Calculated properties

At the r²SCAN-L level, the (100) surface of CsAsF4 (C2) (7.6 Å film) shows an electron affinity of 1.83 eV.

At the r²SCAN level, Cd substituting for Pd in B2 MnPd (1 in every 16 substituted) (remark: not the ground state) shows a substitution energy of 1.22 eV.

According to rev-vdW-DF2, a freestanding sheet of HfSn₄SSe₉ (#8) (2L) (remark: doubtful) has an ionization energy of 5.93 eV.

According to r²SCANh, WAlO₄ (#12) has a calculated widest gap near the Fermi level of 2.175 eV and a calculated gap between filled and empty levels of 2.175 eV.

At the SCAN+rVV10 level, B substituting for N (next to 3 Ta and 3 V) in Ta₂NbVN₄ (#187) (1 in every 16 substituted) (remark: doubtful: the moment doesn't fit the electron count, so bands are partly filled on this k-mesh) shows a net spin moment of the cell of 0.567 μB and a largest spin moment on one atom of 0.117 μB.

According to GGA-PBEsol, Fe2MnSnN (P4/mmm) (remark: doubtful) has an elastic constant C44 of 47.37 GPa and a Poisson's ratio (Hill average) of 0.328.

At the GGA-PBEsol level, PbGaF5 (C2/c) shows a lattice constant a of 9.331 Å, a lattice constant b of 6.822 Å, a lattice constant c of 7.806 Å, a density of 5.471 g/cm³, a mean distance to the nearest neighbour of 1.982 Å and a β of the conventional cell of 114.7 °.

According to GGA-PBEsol, Nb₃Au₂ (110) (#139) (9.5 Å slab) has a surface energy of 1.92 J/m2.

At the r²SCAN level, Au substituting for Fe in B2 FeAl (1 in every 16 substituted) (remark: doubtful: the cells may be in different spin or electronic states, so their differences needn't come from the stated change) shows a density of states within about 0.4 eV of the Fermi level of 0.749 states/eV per atom, a spin polarisation near the Fermi level of -49.35 %, a net spin moment of the cell of 17.36 μB and a largest spin moment on one atom of 2.118 μB.

At the r²SCAN+SOC level, Li substituting for Ga in Hf₂Cu₂Ga (#127) (1 in every 6 substituted) shows a density of states within about 0.4 eV of the Fermi level of 0.598 states/eV per atom.

According to r²SCAN+D3(BJ), S substituting for F in Rb₂CaZnF₆ (#225) (1 in every 24 substituted) (remark: doubtful: it includes the strain energy of another functional's geometry) has a substitution energy of 6.22 eV.

According to LDA, YO (101̄0) (#166) (10.3 Å slab) (remark: doubtful: it includes the strain energy of another functional's geometry) has a surface energy of 1.24 J/m2.

At the vdW-DF3-opt2 level, the (100) surface of Zr2MoGe2 (P4/mbm) (13.6 Å film) (remark: doubtful: it includes the strain energy of another functional's geometry) shows a surface energy of 2.46 J/m2.

At the MACE-MPA-0 (machine-learned potential) level, La₂Pd₄Zn₃Hg (#21) shows a transverse speed of sound in a polycrystal of 1.362 km/s and an elastic Debye temperature of 167.5 K.

At the HSE level, AlGa₃Se₆ (#8) shows a volume of 28.4 Å³/atom.

At the GGA-PBEsol level, PdAu₂Sn₂Sb₂ (#12) shows a density of states within about 0.2 eV of the Fermi level of 0.424 states/eV per atom, a shear modulus (Hill average) of 28.79 GPa, a Young's modulus (Hill average) of 78.06 GPa, a Poisson's ratio (Hill average) of 0.355, a longitudinal speed of sound in a polycrystal of 3.543 km/s and a transverse speed of sound in a polycrystal of 1.678 km/s.